Simulation summary

Task: estimate the r2SCAN result for the (100) surface of CaTaO2N (calcium tantalum oxynitride) in #26 (CaO termination above O, from the bulk band edges).
Answer: ionization energy 3.09 eV

Task: estimate the HSE06 result for the (10-10) surface of C40 CrSi2 in P6222 (ending in Cr over 2 Si, from the bulk band edges).
Answer: ionization energy 3.99 eV

Task: estimate the r2SCAN result for the (101) surface of Bi2Cu2O2TeSe in #99 (Te termination above O, from the bulk band edges).
Answer: ionization energy 4.83 eV

Task: estimate the HSE06 result for the (110) surface of Tl2CdSnTe4 in #121 (a half-occupied layer of Tl termination above Te, from the bulk band edges).
Answer: ionization energy 4.40 eV

Q: What does r2SCAN give for the (001) surface of Ba2Ag2NiO2Se2 in #139 (a half-occupied layer of Se termination above 2 Ag, from the bulk band edges)?
A: The ionization energy is 5.92 eV.

Task: estimate the r2SCAN result for the (001) surface of GaO (gallium monoxide) in #92 (Ga termination above O, from the bulk band edges).
Answer: ionization energy 6.08 eV

Task: estimate the HSE06 result for the (103) surface of matlockite-type neodymium oxychloride (Cl termination above NdO, from the bulk band edges) (remark: 4f levels left out).
Answer: ionization energy 7.21 eV

Q: What does r2SCAN give for the (10-10) surface of LaFeN2 in #152 (N termination above La, from the bulk band edges)?
A: The ionization energy is 3.50 eV.